r2SCAN predicts that orthorhombic La2PdPtAl2 (Pmc21, #26) has a mean Bader effective charge Q_B of La of 1.38 e, a mean Bader effective charge Q_B of Pd of -1.99 e, a mean Bader effective charge Q_B of Pt of -2.74 e and a mean Bader effective charge Q_B of Al of 0.98 e.
r2SCAN+rVV10 gives triclinic NbP4S10Cl5 (P-1, #2) a mean Bader effective charge Q_B of Nb of 2.41 e, a mean Bader effective charge Q_B of P of 1.67 e, a mean Bader effective charge Q_B of S of -0.66 e and a mean Bader effective charge Q_B of Cl of -0.50 e.
r2SCAN predicts that LaRh3Ga2 (P6/mmm) has a mean Bader effective charge Q_B of La of 1.60 e, a mean Bader effective charge Q_B of Rh of -0.76 e and a mean Bader effective charge Q_B of Ga of 0.33 e.
r2SCAN gives MgFeGa (P4/nmm) a mean Bader effective charge Q_B of Mg of 1.55 e, a mean Bader effective charge Q_B of Fe of -0.19 e and a mean Bader effective charge Q_B of Ga of -1.36 e.
r2SCAN predicts that rhombohedral Al8BC5 (R-3m, #166) has a mean Bader effective charge Q_B of Al of 2.33 e, a mean Bader effective charge Q_B of B of -3.07 e and a mean Bader effective charge Q_B of C of -3.12 e.
r2SCAN+rVV10 predicts that hexagonal AuBi (P63/mmc, #194) has a mean Bader effective charge Q_B of Au of -0.53 e and a mean Bader effective charge Q_B of Bi of 0.53 e.
r2SCAN gives orthorhombic Ti3Ni4P4 (Immm, #71) a mean Bader effective charge Q_B of Ti of 1.46 e, a mean Bader effective charge Q_B of Ni of -0.06 e and a mean Bader effective charge Q_B of P of -1.04 e.
r2SCAN gives hexagonal CeNiIn (P-62m, #189) a mean Bader effective charge Q_B of Ce of 1.29 e, a mean Bader effective charge Q_B of Ni of -0.96 e and a mean Bader effective charge Q_B of In of -0.33 e.